Crystal  Symmetry  Method  Volume [Å³ per atom]
Sc4RuPt2  R-3m  DFT (r2SCAN)  19.1
U2Pt2In  P4/mbm  DFT (r2SCAN)  22.6